Calculated properties

beta-Si3N4, nearest-neighbor Si_N–Vac_N pair, on N bonded to 3 Si at 1.74 Å on average and N bonded to 3 Si at 1.74 Å on average, magnetization 0 μB per cell at charge 0 and 1 μB per cell at charge -1, not the lowest-energy form at charge 0
functional: r²SCAN
remark: one charge is never the lowest (negative U); this method missed its lab check
transition level above valence band (0/-1): 2.21 eV
transition level below conduction band (0/-1): 2.78 eV

Br on S's site in free-standing monolayer GaS
functional: r2SCAN+rVV10
remark: such values missed their lab check
transition level above valence band (+1/0): 1.87 eV
transition level below conduction band (+1/0): 0.93 eV
transition level relative to the vacuum level (+1/0): -4.62 eV
transition level above valence band (0/-1): 2.10 eV
transition level below conduction band (0/-1): 0.71 eV
transition level relative to the vacuum level (0/-1): -4.40 eV

wurtzite GaN (P63mc), vacancy of Ga, in its lowest form at each charge
functional: HSE06
remark: the spin is unsure; not checked against measurements
transition level above valence band (0/-1): 1.46 eV
pressure coefficient of the transition level's height above the valence band (0/-1): 2 meV/GPa
pressure coefficient of the transition level's depth below the conduction band (0/-1): 36 meV/GPa

GeSi3 (P-4m2), Al on Si's site, an ordered alloy, on the 2g site with 2 Si + 2 Ge neighbours at a mean 2.38 Å
functional: HSE06
remark: may be too deep; this method missed its lab check
transition level above valence band (0/-1): 0.20 eV
transition level below conduction band (0/-1): 0.73 eV

wurtzite CdS, Si_S
functional: G0W0@r2SCAN + r2SCAN+rVV10 relaxation energies
remark: an unsure finite-size correction; not converged with the cell's size; not checked against measurements
transition level above valence band (+4/+2): 0.75 eV

an extra Cu atom in amorphous SiO2 of low density, mean over cells' lowest sites
functional: PBEsol on r2SCAN geometries
remark: not checked against measurements; the glass is a bond-switching model; inside a band
transition level above valence band (+2/+1): -0.31 eV

As2Se3 (C2/m, monoclinic), Si_As, Wyckoff position 4i, 6-fold coordinated by Se, average bond length 2.68 Å
functional: DD-RSH-CAM
remark: a less sure level; this method missed its lab check
transition level above valence band (+1/0): 0.90 eV
transition level below conduction band (+1/0): 0.04 eV

diamond cubic Si, Mg_i, spin magnetic moments of 0 and 1 μB in charge states +2 and +1, respectively
functional: HISS
remark: depends on the cell's size; this method missed its lab check
transition level above valence band (+2/+1): 1.16 eV
transition level below conduction band (+2/+1): 0.26 eV
experiment: Si (Fd-3m): defect level below the conduction band = 0.25 eV (for Mg, double donor, second level, interstitial Mg, absorption and ESR), defect level below the conduction band = 108 meV, or 0.108 eV (single crystal, for Mg, interstitial double donor, neutral Mg0 (0/+), optical absorption)

rhombohedral BaTiO3 (R3m, rhombohedral), F_O
functional: HSE06
remark: the host's gap is unsure; this method missed its lab check
transition level above valence band (+1/0): 3.57 eV
transition level below conduction band (+1/0): 0.72 eV

4H-SiC (P63mc), interstitial Au, net spin 1 μB at charge +2 and 0 μB at charge +1, in a metastable form at charge +1
functional: r²SCAN
remark: this method missed its lab check
transition level above valence band (+2/+1): 0.20 eV
transition level below conduction band (+2/+1): 2.41 eV

Pd on Te's site in free-standing monolayer 2H-MoTe2
functional: r2SCAN+rVV10 with spin–orbit coupling
remark: such values missed their lab check
transition level above valence band (0/-1): 1.00 eV
transition level below conduction band (0/-1): 0.04 eV
transition level relative to the vacuum level (0/-1): -3.95 eV
transition level above valence band (-1/-2): 1.60 eV
transition level below conduction band (-1/-2): -0.56 eV
transition level relative to the vacuum level (-1/-2): -3.34 eV

baddeleyite-type HfO2, Rh_i, spin magnetic moments of 0 and 1 μB in charge states +1 and 0, respectively
functional: HSE06
remark: one charge is never the lowest (negative U)
transition level above valence band (+1/0): 4.49 eV
transition level below conduction band (+1/0): 1.23 eV

one extra Ir atom in 7% F fluorosilicate glass (SiOF), mean over the most stable site of each cell
functional: PBEsol on r2SCAN geometries
remark: not checked against measurements; the glass is a bond-switching model; this method may prefer other sites
transition level above valence band (+2/+1): 1.03 eV
transition level above valence band (+1/0): 2.00 eV

wurtzite BeO (P63mc, hexagonal), Mo_Be
functional: HSE06
remark: less sure for a partly filled d or f shell; a charge may not be stable; the carriers may be the host's own; the host's gap may be too narrow
transition level above valence band (+4/+3): 0.29 eV
transition level below conduction band (+4/+3): 9.27 eV

free-standing 1T-HfSe2 monolayer with Ta at the Hf site
functional: rev-vdW-DF2
remark: depends on the cell's size; such values missed their lab check
transition level above valence band (-1/-2): 0.95 eV
transition level below conduction band (-1/-2): -0.38 eV
transition level relative to the vacuum level (-1/-2): -4.75 eV

ZrO2 (Pca21, orthorhombic), P_Zr
functional: DD-RSH-CAM
remark: this method missed its lab check
transition level above valence band (+1/-1): 4.26 eV
transition level below conduction band (+1/-1): 2.21 eV